DFT results

We ran PBEsol on Ga2Al3Sb5 (Imm2) and found that its atomic volume is 29 A^3/atom.
When an atomically thin sheet of ordered Zn0.25Cd0.75Se (I-42m) (number of layers: 3) is calculated with rVV10, the ionization potential is 5.9 eV.